DFT results

orthorhombic AlZr (Cmcm), pair made of a vacancy on the Al sublattice and the C interstitial, in a hole beside the vacant site by DFT (PBEsol) (remark: not checked against measurements) -> formation energy relative to that of off-center C on Al's site 0.01 eV, ΔE_f relative to the most stable C site (Zr-rich limit set by E_f = 0 for a native defect) 1.59 eV, ΔE_f relative to the most stable C site (Al-rich limit set by E_f = 0 for a native defect) 2.73 eV, ΔE_f relative to the most stable C site (midpoint chemical potentials) 2.16 eV